DFT results

With r2SCAN, we obtain for Sc2Au3 (I4/mmm, no. 139) a D(EF) with spin-orbit interaction of 0.43 per eV per atom.